When 4H-SiC (P63mc) with Al on 0.781% of the Si sites (3.8×10²⁰ cm⁻³) (periodic array of neutral dopants, site beside 4 C (hexagonal), at the undoped r2SCAN lattice, site symmetry 3m, no spin-orbit coupling) is calculated with TASK on r2SCAN geometries (remark: not checked against measurements; another form is close in energy, and other methods may prefer it), the E_VBM − EF (pristine host, rigid bands, equal hole concentration) is 0.087 eV and the D(EF) for rigid bands of the pure host at matched hole density is 6.5e+21 per eV per cm³. We ran DFT-r2SCAN on InAs (F-43m) with Si on 1.56% of the As sites (2.8×10²⁰ cm⁻³) (periodic array of neutral dopants, at the undoped r2SCAN+rVV10 lattice, no spin-orbit coupling) (remark: not checked against measurements) and found that its penetration of the Fermi level into the valence band of the impurity-free host with as many holes in a uniform negative background is 0.115 eV. We ran TASK on r2SCAN geometries on B-doped 4H-SiC (P6₃mc, 1.0×10²¹ cm⁻³, 2.08% of C sites substituted) (neutral dopant in a periodic supercell, quasi-cubic site with 4 Si neighbors, undoped r2SCAN lattice parameters, 3m site symmetry, without SOC) (remark: not checked against measurements; another form is close in energy, and other methods may prefer it) and found that its E_VBM − EF (pristine host, rigid bands, equal hole concentration) is 0.168 eV and its D(EF) for rigid bands of the pure host at matched hole density is 9e+21 per eV per cm³. When In-site-doped InAs (F-43m) with 6.6×10²⁰ Zn atoms per cm³ (3.7% of that sublattice) (neutral dopants in a periodic supercell, lattice constants fixed at the undoped r2SCAN+rVV10 values, without SOC) is calculated with HSE06 on r2SCAN geometries (remark: not checked against measurements), the EV − EF is 0.213 eV and the EC − EF is 0.596 eV. When diamond-structure Ge (Fd-3m) in which Ga replaces 1.85% of the atoms (N_Ga = 8.1×10²⁰ cm⁻³) (periodically doped with neutral impurities, r2SCAN cell parameters from before doping, excluding SOC, CB edge read at the L point) is calculated with TASK on r2SCAN geometries (remark: not checked against measurements), the penetration of the Fermi level into the valence band of the impurity-free host with as many holes in a uniform negative background is 0.400 eV. When Ga-doped SiGe (F-43m, 6.25% of Ge sites substituted, 1.5×10²¹ cm⁻³) (non-SOC calculation, ordered alloy host at its undoped r2SCAN lattice constants, periodic neutral impurity array) is calculated with TASK on r2SCAN geometries (remark: not checked against measurements), the penetration of the Fermi level into the valence band of the impurity-free host with as many holes in a uniform negative background is 0.499 eV. We ran DFT-r2SCAN on Mg-substituted GaN (P63mc, Ga-site dopant fraction 6.25%, dopant concentration 2.7×10²¹ cm⁻³) (neutral dopants on a regular lattice, r2SCAN cell of the dopant-free crystal, SOC off) (remark: not checked against measurements; the Fermi level is uncertain) and found that its EV − EF is 0.180 eV and its EC − EF is 2.586 eV. We ran DFT-r2SCAN on Si3Ge (P-4m2) with Ga on 12.5% of the Ge sites (1.5×10²¹ cm⁻³) (ordered alloy, periodic array of neutral dopants, at the undoped r2SCAN lattice, no spin-orbit coupling) (remark: not checked against measurements) and found that its E_VBM − EF (pristine host, rigid bands, equal hole concentration) is 0.430 eV and its D(EF) for rigid bands of the pure host at matched hole density is 5.9e+21 per eV per cm³. We ran HSE06 on r2SCAN+rVV10 geometries on 2H-WS2 (P63/mmc) doped on the W site to Nb/(Nb + W) = 12.5% (2.3×10²¹ cm⁻³) (periodically doped bulk layered solid, neutral dopants, cell held at the pristine r2SCAN+rVV10 size and shape, no spin-orbit interaction) (remark: not checked against measurements) and found that its E_VBM − EF (pristine host, rigid bands, equal hole concentration) is 0.745 eV and its D(EF) for rigid bands of the pure host at matched hole density is 9.6e+21 per eV per cm³. When Ge-doped InAs (F-43m, 6.25% of As sites substituted, 1.1×10²¹ cm⁻³) (neutral dopants in a periodic supercell, lattice constants fixed at the undoped r2SCAN+rVV10 values, without SOC) is calculated with TASK on r2SCAN geometries (remark: not checked against measurements), the EV − EF is 0.254 eV and the EC − EF is 0.876 eV. We ran TASK on r2SCAN geometries on In-site-doped InP (F-43m) with 6.1×10²⁰ Mg atoms per cm³ (3.12% of that sublattice) (neutral dopants in a periodic supercell, lattice constants fixed at the undoped r2SCAN+rVV10 values, without SOC) (remark: not checked against measurements) and found that its EV − EF is 0.175 eV and its EC − EF is 2.038 eV. When Be-doped InP (F-43m, 6.25% of In sites substituted, 1.2×10²¹ cm⁻³) (neutral dopants in a periodic supercell, lattice constants fixed at the undoped r2SCAN+rVV10 values, without SOC) is calculated with TASK on r2SCAN geometries (remark: not checked against measurements), the penetration of the Fermi level into the valence band of the impurity-free host with as many holes in a uniform negative background is 0.283 eV. When P-site-doped InP (F-43m) with 6.1×10²⁰ Si atoms per cm³ (3.12% of that sublattice) (neutral dopants in a periodic supercell, lattice constants fixed at the undoped r2SCAN+rVV10 values, without SOC) is calculated with HSE06 on r2SCAN geometries (remark: not checked against measurements), the E_VBM − EF (pristine host, rigid bands, equal hole concentration) is 0.182 eV and the D(EF) for rigid bands of the pure host at matched hole density is 5.1e+21 per eV per cm³. When GaAs (F-43m) with Cd on 3.7% of the Ga sites (8.1×10²⁰ cm⁻³) (periodic array of neutral dopants, at the undoped r2SCAN lattice, no spin-orbit coupling) is calculated with DFT-r2SCAN (remark: not checked against measurements), the E_VBM − EF (pristine host, rigid bands, equal hole concentration) is 0.251 eV and the D(EF) for rigid bands of the pure host at matched hole density is 5.1e+21 per eV per cm³. We ran LAK on r2SCAN geometries on GaAs (F-43m) with Cd on 3.12% of the Ga sites (6.9×10²⁰ cm⁻³) (periodic array of neutral dopants, at the undoped r2SCAN lattice, no spin-orbit coupling) (remark: not checked against measurements) and found that its penetration of the Fermi level into the valence band of the impurity-free host with as many holes in a uniform negative background is 0.221 eV. When GaN (P63mc) with Zn on 6.25% of the Ga sites (2.7×10²¹ cm⁻³) (periodic array of neutral dopants, at the undoped r2SCAN lattice, no spin-orbit coupling) is calculated with DFT-r2SCAN (remark: not checked against measurements), the E_VBM − EF (pristine host, rigid bands, equal hole concentration) is 0.269 eV and the D(EF) for rigid bands of the pure host at matched hole density is 1.6e+22 per eV per cm³. When Mo-site-doped 2H-MoSe2 (P63/mmc) with an atomic ratio Nb/(Mo + Nb) of 4.17% (6.7×10²⁰ cm⁻³) (periodically doped bulk layered solid, neutral dopants, cell held at the pristine r2SCAN+rVV10 size and shape, no spin-orbit interaction) is calculated with r2SCAN on r2SCAN+rVV10 geometries (remark: not checked against measurements), the E_VBM − EF (pristine host, rigid bands, equal hole concentration) is 0.287 eV and the D(EF) for rigid bands of the pure host at matched hole density is 3.8e+21 per eV per cm³. We ran r2SCAN on r2SCAN+rVV10 geometries on 2H-WSe2 (P63/mmc) doped on the W site to Ta/(Ta + W) = 12.5% (2.0×10²¹ cm⁻³) (periodically doped bulk layered solid, neutral dopants, cell held at the pristine r2SCAN+rVV10 size and shape, no spin-orbit interaction) (remark: not checked against measurements; the sampled k-points may miss some valleys) and found that its penetration of the Fermi level into the valence band of the impurity-free host with as many holes in a uniform negative background is 0.461 eV. We ran LAK on r2SCAN geometries on diamond-structure Si (Fd-3m) in which In replaces 0.463% of the atoms (N_In = 2.3×10²⁰ cm⁻³) (neutral dopants on a regular lattice, r2SCAN cell of the dopant-free crystal, SOC off) (remark: not checked against measurements) and found that its EV − EF is 0.094 eV and its EC − EF is 1.147 eV. When SiGe (F-43m) with Al on 6.25% of the Si sites (1.5×10²¹ cm⁻³) (ordered alloy, periodic array of neutral dopants, at the undoped r2SCAN lattice, no spin-orbit coupling) is calculated with TASK on r2SCAN geometries (remark: not checked against measurements), the EV − EF is 0.461 eV and the EC − EF is 1.495 eV. When 4H-SiC (P63mc) with B on 6.25% of the Si sites (3.0×10²¹ cm⁻³) (periodic array of neutral dopants, site beside 4 C (hexagonal), at the undoped r2SCAN lattice, site symmetry 3m, no spin-orbit coupling) is calculated with DFT-r2SCAN (remark: not checked against measurements; another form is close in energy, and other methods may prefer it), the penetration of the Fermi level into the valence band of the impurity-free host with as many holes in a uniform negative background is 0.331 eV. When bulk Ge (Fd-3m) containing Tl_Ge defects at a site fraction of 0.781% (3.4×10²⁰ cm⁻³) (periodic array of neutral dopants, at the undoped r2SCAN lattice, no spin-orbit coupling, conduction band edge taken at L) is calculated with DFT-r2SCAN (remark: not checked against measurements), the penetration of the Fermi level into the valence band of the impurity-free host with as many holes in a uniform negative background is 0.214 eV. We ran TASK on r2SCAN+rVV10 geometries on Mo-site-doped 2H-MoSe2 (P63/mmc) with an atomic ratio Nb/(Mo + Nb) of 2% (3.2×10²⁰ cm⁻³) (periodically doped bulk layered solid, neutral dopants, cell held at the pristine r2SCAN+rVV10 size and shape, no spin-orbit interaction) (remark: not checked against measurements) and found that its penetration of the Fermi level into the valence band of the impurity-free host with as many holes in a uniform negative background is 0.190 eV. We ran TASK on r2SCAN+rVV10 geometries on 2H-WSe2 (P63/mmc) doped on the Se site to P/(P + Se) = 6.25% (2.0×10²¹ cm⁻³) (periodically doped bulk layered solid, neutral dopants, cell held at the pristine r2SCAN+rVV10 size and shape, no spin-orbit interaction) (remark: not checked against measurements; the sampled k-points may miss some valleys) and found that its penetration of the Fermi level into the valence band of the impurity-free host with as many holes in a uniform negative background is 0.468 eV. When Si3Ge (space group P-4m2) in which B replaces 0.694% of the Si atoms (2.5×10²⁰ cm⁻³) (ordered alloy, periodic array of neutral dopants, site beside 4 Si, at the undoped r2SCAN lattice, site symmetry -42m, no spin-orbit coupling) is calculated with LAK on r2SCAN geometries (remark: not checked against measurements; another form is close in energy, and other methods may prefer it), the E_VBM − EF (pristine host, rigid bands, equal hole concentration) is 0.143 eV and the D(EF) for rigid bands of the pure host at matched hole density is 2.9e+21 per eV per cm³. We ran TASK on r2SCAN geometries on Cd-substituted GaN (P63mc, Ga-site dopant fraction 2.08%, dopant density 9.2×10²⁰ cm⁻³) (neutral dopants on a regular lattice, r2SCAN cell of the dopant-free crystal, SOC off) (remark: not checked against measurements) and found that its penetration of the Fermi level into the valence band of the impurity-free host with as many holes in a uniform negative background is 0.136 eV. When Ga-doped 4H-SiC (P6₃mc, 1.3×10²¹ cm⁻³, 2.78% of Si sites substituted) (periodic neutral impurity centers of 3m symmetry, hexagonal site with a first shell of 4 C, pristine r2SCAN lattice vectors, non-SOC calculation) is calculated with HSE06 on r2SCAN geometries (remark: not checked against measurements; another form is close in energy, and other methods may prefer it), the penetration of the Fermi level into the valence band of the impurity-free host with as many holes in a uniform negative background is 0.228 eV. We ran r2SCAN on r2SCAN+rVV10 geometries on W-site-doped 2H-WSe2 (P63/mmc) with an atomic ratio Ta/(W + Ta) of 3.12% (5.0×10²⁰ cm⁻³) (periodically doped bulk layered solid, neutral dopants, cell held at the pristine r2SCAN+rVV10 size and shape, no spin-orbit interaction) (remark: not checked against measurements; the sampled k-points may miss some valleys) and found that its penetration of the Fermi level into the valence band of the impurity-free host with as many holes in a uniform negative background is 0.257 eV. When Si3Ge (space group P-4m2) with 12.5% of the Ge atoms replaced by B (1.5×10²¹ cm⁻³) (non-SOC calculation, ordered alloy host at its undoped r2SCAN lattice constants, periodic neutral impurity array) is calculated with DFT-r2SCAN (remark: not checked against measurements), the EV − EF is 0.415 eV and the EC − EF is 0.977 eV. When 2H-MoSe2 (P63/mmc) with P on 1.56% of the Se sites (5.0×10²⁰ cm⁻³) (bulk layered crystal, periodic array of neutral dopants, at the undoped r2SCAN+rVV10 lattice, no spin-orbit coupling) is calculated with TASK on r2SCAN+rVV10 geometries (remark: not checked against measurements), the E_VBM − EF (pristine host, rigid bands, equal hole concentration) is 0.254 eV and the D(EF) for rigid bands of the pure host at matched hole density is 3.1e+21 per eV per cm³. We ran LAK on r2SCAN geometries on Mg-substituted GaN (P63mc, Ga-site dopant fraction 2.08%, dopant density 9.2×10²⁰ cm⁻³) (neutral dopants on a regular lattice, r2SCAN cell of the dopant-free crystal, SOC off) (remark: not checked against measurements) and found that its E_VBM − EF (pristine host, rigid bands, equal hole concentration) is 0.133 eV and its D(EF) for rigid bands of the pure host at matched hole density is 1.1e+22 per eV per cm³. We ran DFT-r2SCAN on P-site-doped InP (F-43m) with 7.3×10²⁰ Ge atoms per cm³ (3.7% of that sublattice) (neutral dopants in a periodic supercell, lattice constants fixed at the undoped r2SCAN+rVV10 values, without SOC) (remark: not checked against measurements) and found that its E_VBM − EF (pristine host, rigid bands, equal hole concentration) is 0.196 eV and its D(EF) for rigid bands of the pure host at matched hole density is 5.7e+21 per eV per cm³.